Q: What does GGA-PBE give for As1 P1 Sn1 Zn1 (Pmm2, orthorhombic)?
A: The compression modulus is 59 GPa.

Task: estimate the GGA-PBEsol result for N2 S2 Si1 V2 (P-6m2, hexagonal).
Answer: compression modulus 203 GPa

Q: What does PBE+U give for nantokite (CuCl)?
A: The compression modulus is 42 GPa.
Experiment gives CuCl (F-43m) a bulk modulus of 40 GPa (cubic ZnS type, mean cation polyhedral modulus, equals crystal's by symmetry).

Task: estimate the PBE+D3(BJ) result for Al1 As2 B1 (P-4m2, tetragonal).
Answer: compression modulus 91 GPa

Q: What does PET-OMAD-S (machine-learned potential) give for Ga1 In1 N3 Sc1 (Cm, monoclinic)?
A: The compression modulus is 147 GPa.

Task: estimate the EAM (force field) result for Fe4 Ni5 Pt1 (P2/m, monoclinic).
Answer: compression modulus 159 GPa

Q: What does CHGNet 0.3.0 (machine-learned potential) give for stannite Cu2ZnGeS4 (I-42m)?
A: The compression modulus is 68 GPa.

Task: estimate the SevenNet-0 (machine-learned potential) result for Fe1 Ni1 O6 Ti2 (R3, rhombohedral).
Answer: compression modulus 131 GPa

Q: What does SevenNet-l3i5 (machine-learned potential) give for Ir2 Pd1 Pt1 Si4 (Pm, monoclinic)?
A: The compression modulus is 166 GPa.

Q: What does PET-OMat-S (machine-learned potential) give for Mo1 N2 Nb1 (P-6m2, hexagonal)?
A: The compression modulus is 303 GPa.

Task: estimate the PET-OMat-S (machine-learned potential) result for Al3 As2 P1 (Imm2, orthorhombic).
Answer: compression modulus 72 GPa

Q: What does SevenNet-0+D3(BJ) (machine-learned potential) give for ordered Mg0.5Cd0.5Se0.75Te0.25 (P3m1, trigonal)?
A: The compression modulus is 47 GPa.

Task: estimate the PET-OMAD-S (machine-learned potential) result for Al3Sn (C2/m).
Answer: compression modulus 63 GPa

Task: estimate the revPBE result for Cs-I.
Answer: compression modulus 2 GPa
In experiments on Cs (Im-3m), the bulk modulus is 1.63 GPa (298 K).

Task: estimate the rigid-ion Morse (force field) result for Ge1 O4 Zr1 (P4/nbm, tetragonal).
Answer: compression modulus 262 GPa
In the lab, Ge1 O4 Zr1 (I41/a) shows a bulk modulus of 238 GPa.

Q: What does PET-MAD-S 1.6+D3(BJ) (machine-learned potential) give for Al1 In5 P6 (Pm, monoclinic)?
A: The compression modulus is 69 GPa.

Task: estimate the MACE-MPA-0 (machine-learned potential) result for ordered HfGe0.5Si0.5O4 (I-4, tetragonal).
Answer: compression modulus 223 GPa

Task: estimate the MACE-MPA-0 (machine-learned potential) result for Al3 Cu1 (Cmmm, orthorhombic).
Answer: compression modulus 94 GPa

Task: estimate the PET-OMat-S (machine-learned potential) result for zinc blende Sn0.5Ge0.5.
Answer: compression modulus 43 GPa

Task: estimate the MACE-MPA-0 (machine-learned potential) result for Ca1 Cd2 N2 (I4/mmm, tetragonal).
Answer: compression modulus 65 GPa

Q: What does GGA-PBEsol give for N3 Sc2 Y1 (Immm, orthorhombic)?
A: The compression modulus is 194 GPa.

Task: estimate the SevenNet-l3i5 (machine-learned potential) result for Hf1 O8 V3 (Pmmm, orthorhombic).
Answer: compression modulus 237 GPa

Q: What does PET-OMAD-S (machine-learned potential) give for HYO2 (Pmn21)?
A: The compression modulus is 112 GPa.

Q: What does GGA-PBEsol give for LiAg7 (Fm-3m)?
A: The compression modulus is 101 GPa.

Task: estimate the PET-OMat-S (machine-learned potential) result for KTiH3 (Pm-3m) (remark: not the ground state).
Answer: compression modulus 42 GPa

Task: estimate the GGA-PBEsol result for ordered PbS0.5Te0.5 (R-3m, rhombohedral).
Answer: compression modulus 52 GPa

Task: estimate the PET-OMAD-S (machine-learned potential) result for ZrTaNbSi6 (P2).
Answer: compression modulus 153 GPa

Task: estimate the PET-OMat-S (machine-learned potential) result for Al1 Cu1 Ni1 (P3m1, trigonal).
Answer: compression modulus 134 GPa

Task: estimate the PET-OMat-S (machine-learned potential) result for TaMoC2 (P4/mmm).
Answer: compression modulus 323 GPa

Task: estimate the Stillinger-Weber (force field) result for ordered Zn0.25Hg0.75Se (P-43m, cubic).
Answer: compression modulus 55 GPa

Q: What does GFN1-xTB (tight binding) give for cubic GaN (at 10 GPa)?
A: The compression modulus is 142 GPa.
When GaN (wurtzite, P63mc) at ambient pressure is measured, the bulk modulus is 195 GPa.

Task: estimate the GGA-PBEsol result for TaW2CN2 (P-6m2).
Answer: compression modulus 394 GPa